Calculations on trigonal NiCu5 (P-3m1) with DFT-r2SCAN yield a density of states within about 0.2 eV of the Fermi level of 0.402 states/eV per atom, a spin polarisation near the Fermi level of -18.42 % and a largest spin moment on one atom of 0.414 μB.
Calculations on the (0001) surface of hcp Ba (P63/mmc) (3.6 Å film) with MS-PBEl yield a density of states within about 0.2 eV of the Fermi level of 4.734 states/eV per atom.
With SG4, we obtain for the (001) surface of PdNi2Sn4 (C2/m) (10.1 Å film) a density of states within about 0.2 eV of the Fermi level of 0.584 states/eV per atom.
With DFT-PBEsol, we obtain for the cubic HoPdBi (110) surface (F-43m) (d_slab = 4.7 Å) a density of states within about 0.2 eV of the Fermi level of 1.627 states/eV per atom, a spin polarisation near the Fermi level of -67.09 % and a largest spin moment on one atom of 3.554 μB.
With r2SCAN+SOC, we obtain for the tetragonal Hf2WSi2 (100) surface (P4/mbm) (d_slab = 9.9 Å) a density of states within about 0.2 eV of the Fermi level of 0.637 states/eV per atom.
With TASK, we obtain for the tetragonal ScNbSi (100) surface (P4/nmm) (d_slab = 9.6 Å) a density of states within about 0.2 eV of the Fermi level of 0.932 states/eV per atom.
Calculations on a sheet of TaSn2S4Se2 (Cm) (2 layers) with vdW-DF-cx (remark: doubtful: the cells may differ in a second way, such as a distortion that only some of them made, so their differences needn't come from the stated change) yield a density of states within about 0.2 eV of the Fermi level of 0.213 states/eV per atom.
With DFT-r2SCAN, we obtain for the (10-10) surface of Mg3RhCu2In3 (P-62m) (6.6 Å film) a density of states within about 0.2 eV of the Fermi level of 0.401 states/eV per atom.
Calculations on the tetragonal SrLa2 (110) surface (I4/mmm) (d_slab = 5.3 Å) with DFT-r2SCAN (remark: doubtful) yield a density of states within about 0.2 eV of the Fermi level of 1.633 states/eV per atom.
With DFT-PBEsol, we obtain for the orthorhombic Ta5W (010) surface (Cmmm) (d_slab = 13.9 Å) a density of states within about 0.2 eV of the Fermi level of 1.205 states/eV per atom.
Calculations on a (11-20) film of LiCrSe2 (about 7 Å thick ({110} on the underlying cubic axes), with Cu for the outermost Li) with DFT-PBEsol yield a density of states within about 0.2 eV of the Fermi level of 0.297 states/eV per atom, a spin polarisation near the Fermi level of 100 % and a largest spin moment on one atom of 2.993 μB.
With r2SCAN+SOC, we obtain for ScPtIn2 (Cmcm) a density of states within about 0.2 eV of the Fermi level of 0.415 states/eV per atom.
Calculations on the orthorhombic CaMn2NP (100) surface (Cmcm) (d_slab = 7.1 Å) with BEEF-vdW yield a density of states within about 0.2 eV of the Fermi level of 0.673 states/eV per atom and a largest spin moment on one atom of 2.795 μB.
Calculations on the (10-11) surface of ZrTi6Sb6 (P6/mmm) (4.3 Å film) with DFT-PBEsol yield a density of states within about 0.2 eV of the Fermi level of 0.960 states/eV per atom.
With v2-sregTM, we obtain for ZrGaSe (P4/nmm) a density of states within about 0.2 eV of the Fermi level of 0.496 states/eV per atom.
With DFT-r2SCAN, we obtain for rhombohedral ScPt4Al3 (R-3m) a density of states within about 0.2 eV of the Fermi level of 0.273 states/eV per atom.
Calculations on the orthorhombic LuAu3 (100) surface (Pmmn) (d_slab = 4.9 Å) with HISS+SOC yield a density of states within about 0.2 eV of the Fermi level of 0.260 states/eV per atom.
Calculations on the hexagonal BaMg3 (0001) surface (P63/mmc) (d_slab = 5.4 Å) with DFT-r2SCAN (remark: doubtful) yield a density of states within about 0.2 eV of the Fermi level of 0.601 states/eV per atom.
Calculations on the trigonal PtNi3Al6 (11-20) surface (P3m1) (d_slab = 6.1 Å) with DFT-r2SCAN (remark: doubtful) yield a density of states within about 0.2 eV of the Fermi level of 0.463 states/eV per atom.
Calculations on the (100) surface of FePdNi3 (P-1) (8.2 Å film) with HSE12s yield a density of states within about 0.2 eV of the Fermi level of 0.207 states/eV per atom, a spin polarisation near the Fermi level of 4.30 % and a largest spin moment on one atom of 3.506 μB.
With DFT-r2SCAN, we obtain for the hexagonal Ca3PdIn3Sn2 (10-10) surface (P-62m) (d_slab = 19.6 Å) (remark: doubtful) a density of states within about 0.2 eV of the Fermi level of 0.433 states/eV per atom.
With vdW-DF2, we obtain for tetragonal Ir3Pt (I4/mmm) a density of states within about 0.2 eV of the Fermi level of 1.094 states/eV per atom and a mean Fermi velocity of 4.766 10⁵ m/s.
With DFT-r2SCAN, we obtain for the cubic MgHfPtPd (110) surface (F-43m) (d_slab = 11.4 Å) (remark: doubtful) a density of states within about 0.2 eV of the Fermi level of 0.561 states/eV per atom.
With vdW-DF2, we obtain for the (101) surface of Sc3Pt2In (P4/mmm) (12.6 Å film) a density of states within about 0.2 eV of the Fermi level of 0.708 states/eV per atom.